First-principles data

Crystal	Space group	Theory	Shear modulus [GPa]	Young's modulus [GPa]	observed
MgK2P2S6	P21/c	r²SCAN+rVV10	12	30	-
Ti5ZrHf3	P-62m	r²SCAN	63	156	-
Ru3Cr	P63/mmc	r²SCAN	147	368	-
GaScS3	Cmc21	r²SCAN	17	42	-
ZrNb4Si2Sb	I4/mcm	r²SCAN	110	273	-
InAgGeS4	I-4	r²SCAN	16	42	-
WZr3Sc4N8	R-3m	r²SCAN	172	420	-
Al2Mg25O28	R-3m	r²SCAN	119	288	-
Ta3Ni5O12	Cc	r²SCAN+U	78	205	-
LaTeI	Pnma	r²SCAN+rVV10	13	36	-
Ni2NaSbAs2	P63/mmc	r²SCAN	22	58	-
Sc2Te	P4/nmm	r²SCAN	40	102	-
cubic spinel V2GaO4	-	r²SCAN	76	204	-
ZnHfO3	R3c	r²SCAN	83	217	-
BiSbS3	Pnma	r²SCAN+rVV10	19	48	-
Mg2SrAs2	P63/mmc	r²SCAN	35	85	-
Hf2GeN4	Fd-3m	PBEsol	128	322	-
B8 AlAs	-	r²SCAN	42	110	AlAs (F-43m): shear modulus 42.4 GPa, Young's modulus 116 GPa
MoV2O8	P21/m	r²SCAN+U	28	71	-
Ba3Ag4	C2/m	r²SCAN+rVV10	12	32	-
W3Sc7O20	P21212	r²SCAN+U	74	196	-
Sc11KSe16	R-3m	r²SCAN	17	42	-
ScRbO2	I-42d	r²SCAN	19	50	-
Sn8Cu7Cs	P-3m1	r²SCAN+rVV10	25	66	-
AuK	Pm-3m	r²SCAN+rVV10	11	29	-
CdSnSe2	Pnma	PBEsol	17	43	-
CdGaAlGeP4	I-4	r²SCAN	46	117	-
GaZr4P2Te4	P2/m	r²SCAN	36	84	-
V5Y6SiO24	I-4m2	r²SCAN+U	52	138	-
SnPb3Te4	Pm-3m	r²SCAN+rVV10	28	70	-
ordered MgHf0.5Ti0.5O3	Ibca	r²SCAN+U	92	234	-
Zn3TeSe2	P3m1	r²SCAN	27	71	-